tetragonal Hf2CrPt (P4/mmm, tetragonal)
functional: OFR2
magnetic moment per atom: 0.16 Bohr magnetons per atom

WV3S2Se6 (P3m1)
functional: HSE
magnetic moment per atom: 0.25 Bohr magnetons per atom

Ti4CrMoCo2 (P4/mmm)
functional: GGA-PBEsol
magnetic moment per atom: 0.04 Bohr magnetons per atom

orthorhombic MnGeO2 (Cmc2_1, orthorhombic)
functional: SCAN+rVV10
magnetic moment per atom: 0.00 Bohr magnetons per atom

CsOsF6 (R-3m)
functional: OFR2
magnetic moment per atom: 0.38 Bohr magnetons per atom

tetragonal TiAgCo2 (P4/mmm, tetragonal)
functional: WC
magnetic moment per atom: 0.20 Bohr magnetons per atom

tetragonal Np2Te5 (P4_2/nmc, tetragonal)
functional: r2SCAN+SOC
magnetic moment per atom: 0.90 Bohr magnetons per atom

tetragonal bismuth ferrite (BiFeO3) (P4mm, tetragonal), under uniaxial strain of +1.2% in the [110] direction
functional: B3PW91
magnetic moment per atom: 0.00 Bohr magnetons per atom
expt.: BiFeO3 (perovskite): saturation moment per atom 0.01 μB (in a saturating field, 5 K, weak ferromagnetism of canted antiferromagnet, epitaxial film, SQUID magnetometry)